Formula & Symmetry & Method & Remark & Net moment [μB per atom] \\
\hline
NaSrAs & P-62m & HSE06 hybrid DFT & - & 0.0 \\
silicon ditelluride & Ibam, No. 72 & rev-vdW-DF2 & - & 0.0 \\
HgNiPr & Cmcm, No. 63 & r2SCAN meta-GGA & 4f moments left out & 0.0 \\
Ir$_{7}$Mo & Fm$\bar{3}$m, No. 225 & r2SCAN meta-GGA & - & 0.0 \\